{"compound": "Ca3Al2As4", "space_group": "C2/c, #15", "system": "-2.4% (010) biaxial strain", "method": "DFT-LDA", "computed band gap [eV]": 0.88}
{"compound": "GeSi3C4", "space_group": "P-4m2, #115", "system": "-3% [001] uniaxial strain", "method": "r2SCAN meta-GGA", "static permittivity": 10.0}
{"compound": "AlNbO4", "space_group": "Pnc2", "system": "+2.4% uniaxial strain along [100], other dimensions held", "method": "TM", "energy relative to the unstrained cell [meV/atom]": 6.428, "uniaxial stress, positive in tension [GPa]": 8.942}
{"compound": "FeNiCo2Ge8", "space_group": "Immm", "method": "r2SCAN meta-GGA", "remark": "doubtful: the cell and its end members may not have kept one structure", "energy of mixing from FeCoGe4 and NiCoGe4 in the Cmmm structure [meV/atom]": 17.83}
{"compound": "Ag2CdSiTe4", "space_group": "I-42m, #121", "method": "r2SCAN meta-GGA", "remark": "without LO-TO splitting", "top optical phonon [cm-1]": 346}
{"compound": "Al6N5P", "space_group": "P31m, #157", "method": "DFT-LDA", "computed band gap [eV]": 3.24}
{"compound": "Hf2TiN3", "space_group": "I4/mmm, #139", "method": "GGA-PBEsol", "energy of formation [eV/atom]": -1.87}
{"compound": "SrCdO2", "space_group": "Pnma, #62", "method": "r2SCAN+D4", "lowest optical phonon at the zone centre (negative if imaginary) [cm⁻¹]": 62.89}
{"compound": "Mo2TiS3Se3", "space_group": "R3, #146", "method": "DFT-LDA", "computed band gap [eV]": 0.00}
{"compound": "NiLi7", "space_group": "Fm-3m, #225", "method": "DFT-LDA", "volume [Å³/atom]": 14.7}
{"compound": "LaSc2LuO6", "space_group": "P3m1, #156", "method": "HSE06 hybrid DFT", "computed band gap [eV]": 5.12}
{"compound": "AuGeBi", "space_group": "P3m1, #156", "method": "HSE03+SOC", "computed band gap [eV]": 0.00}